Formula  Space group  Case  Method  Result
PbMo6O12  R-3  (01-12) surface  r2SCAN  E_vac − E_VBM 5.23 eV
Nb₂SiTe₄  P2₁/c, #14  temperature: 600, bands: hse06, carriers: electrons, doping: 19  perturbation theory (r2SCAN)  AMSET input high-frequency relative permittivity 16.3
SnTl₂Br₆  Fm3̄m, #225  -  Meep, on r2SCAN with the gap of HSE06  wire grid polarizer contrast ratio at 193 nm 33.8 dB; 193 nm transmittance as a wire-grid polarizer 22 %
hexagonal GeSb₂Te₄  -  -  HSE06  calculated band-gap energy 0.53 eV